Computed values

Compound	Space group	Functional	Result
IrSrBaLiO6	P4/nmm, No. 129	r²SCAN	density 6.84 g cm⁻³; cohesive energy of the solid 4.98 eV/atom; N(EF) 0.466 per eV per atom
TaTi2FeO8	Pmma, No. 51	r²SCAN+U	density 5.30 g cm⁻³; energy above the convex hull of competing phases 48 meV per atom
Zr15MoO6N18	R3	r²SCAN	density 5.81 g cm⁻³; energy above the convex hull of competing phases 26 meV per atom; cohesive energy of the solid 6.98 eV/atom
MoCdSr2O6	P21/c, No. 14	r²SCAN	density 5.86 g cm⁻³; energy above the convex hull of competing phases 4 meV per atom; cohesive energy of the solid 5.23 eV/atom
In4Zr5	I4/mmm, No. 139	r²SCAN	density 7.51 g cm⁻³; energy above the convex hull of competing phases 81 meV per atom; cohesive energy of the solid 4.55 eV/atom; N(EF) 0.55 per eV per atom
CuBe3Zn2	R-3m	r²SCAN	density 5.88 g cm⁻³; energy above the convex hull of competing phases 23 meV per atom; cohesive energy of the solid 3.10 eV/atom; N(EF) 0.17 per eV per atom
Ti2Tl2N	P63/mmc	r²SCAN	density 10.02 g cm⁻³; cohesive energy of the solid 4.44 eV/atom; N(EF) 0.436 per eV per atom
SnLi2H6	P42/mnm, No. 136	r²SCAN	density 2.59 g cm⁻³; cohesive energy of the solid 2.27 eV/atom
Ca2Mg7NiTe9	R3m	r²SCAN+rVV10	density 4.89 g cm⁻³; energy above the convex hull of competing phases 56 meV per atom; cohesive energy of the solid 3.45 eV/atom
Ru2Ho5Te2	Cmce, No. 64	r²SCAN+rVV10	density 9.39 g cm⁻³; energy above the convex hull of competing phases 14 meV per atom; N(EF) 0.38 per eV per atom
Y2LiCsGe2S6	R-3, No. 148	r²SCAN+rVV10	density 3.35 g cm⁻³; cohesive energy of the solid 4.57 eV/atom
InGeTe	R-3m	r²SCAN+rVV10	density 5.61 g cm⁻³; energy above the convex hull of competing phases 38 meV per atom; cohesive energy of the solid 3.32 eV/atom; N(EF) 0.01 per eV per atom
CaBe8C3N2	P-3m1	r²SCAN	density 2.76 g cm⁻³; energy above the convex hull of competing phases 34 meV per atom; cohesive energy of the solid 5.24 eV/atom
LiMn4P3O12	Pnma, No. 62	r²SCAN+U	density 3.69 g cm⁻³; energy above the convex hull of competing phases 18 meV per atom
LiGeSi3As4	C2/m	r²SCAN+rVV10	density 3.75 g cm⁻³; energy above the convex hull of competing phases 41 meV per atom; cohesive energy of the solid 3.77 eV/atom
CaSn2As2	R-3m	r²SCAN+rVV10	density 5.47 g cm⁻³; energy above the convex hull of competing phases -50 meV per atom; cohesive energy of the solid 3.68 eV/atom; N(EF) 0.06 per eV per atom
PbPd3Mn2	P4/nmm, No. 129	r²SCAN	density 9.89 g cm⁻³; energy above the convex hull of competing phases 67 meV per atom; cohesive energy of the solid 3.99 eV/atom; N(EF) 0.25 per eV per atom
ZnAlPSe	R3m	r²SCAN+rVV10	density 3.94 g cm⁻³; energy above the convex hull of competing phases 16 meV per atom; cohesive energy of the solid 3.68 eV/atom
ZnSc2Te	Cmcm, No. 63	r²SCAN	density 5.21 g cm⁻³; energy above the convex hull of competing phases 61 meV per atom; cohesive energy of the solid 3.76 eV/atom; N(EF) 0.67 per eV per atom
PtSm2BaO5	P4/mbm, No. 127	r²SCAN	density 8.94 g cm⁻³; energy above the convex hull of competing phases -32 meV per atom
LiB11C3	Ima2, No. 46	r²SCAN	density 2.57 g cm⁻³; cohesive energy of the solid 6.35 eV/atom
RuPd2Al2Pb	P4/mmm	r²SCAN	density 9.97 g cm⁻³; energy above the convex hull of competing phases 82 meV per atom; cohesive energy of the solid 4.70 eV/atom; N(EF) 0.28 per eV per atom
Nb4CuNa3O12	R-3, No. 148	r²SCAN	density 4.65 g cm⁻³; energy above the convex hull of competing phases 36 meV per atom; cohesive energy of the solid 5.92 eV/atom
SnInCdNi9N3	Amm2, No. 38	r²SCAN	density 8.98 g cm⁻³; energy above the convex hull of competing phases 12 meV per atom; cohesive energy of the solid 4.30 eV/atom; N(EF) 0.33 per eV per atom